{"compound": "reaction Ru(Me-amd)2(CO)2* → Ru(Me-amd)2(CO)* + CO* on Ru(10-15) precovered with 5.9 CO per nm²", "system": "1.69 nm² cell, Me-amd: N,N'-dimethylacetamidinate", "method": "RPBE//rev-vdW-DF2", "remark": "the saddle has no imaginary mode on a rigid slab; any barrier to entering the layer is left out", "apparent activation energy relative to the gas-phase reactant [eV]": 1.02}
{"compound": "dissociation of adsorbed (CH3)3CNH2 into adsorbed (CH3)3CNH and H on O-precovered Mo(110) (10.7 O atoms per nm²)", "system": "slab cell with a surface area of 1.12 nm²", "method": "RPBE//rev-vdW-DF2", "remark": "the layer has a lower arrangement that the search missed; the barrier may be too high, as the path starts above the reactants' lowest state; the layer rearranges into a higher form than its reference, and a lower one may exist; any barrier to entering the layer is left out", "apparent activation energy relative to the gas-phase reactant [eV]": 1.39}
{"compound": "reaction Ir(MeCp)(cod)* → Ir(cod)* + (MeCp)* on Ir(211) precovered with 7.7 O per nm²", "system": "1.82 nm² cell, cod: 1,5-cyclooctadiene", "method": "rev-vdW-DF2", "remark": "this method missed its lab check on clean surfaces' barriers", "apparent activation energy relative to the gas-phase reactant [eV]": -2.08}
{"compound": "Rh(hfac)(CO)2* → Rh(CF3C(O)CC(CF3)O)(CO)2* + H* on Rh(111) with 7.6 O atoms nm⁻² preadsorbed", "system": "1.57 nm² cell, hfac: hexafluoroacetylacetonate", "method": "optB88-vdW//rev-vdW-DF2", "remark": "the same calculation in rev-vdW-DF2 missed its lab check on clean surfaces' barriers; the layer has a lower arrangement that the search missed; the barrier may be too high, as the path starts above the reactants' lowest state; the surface itself rearranges; the layer rearranges into a higher form than its reference, and a lower one may exist; the search may have missed a lower arrangement of the layer", "apparent activation energy relative to the gas-phase reactant [eV]": 0.51, "change in apparent activation energy relative to the clean surface, both measured from the gas phase [eV]": 2.44}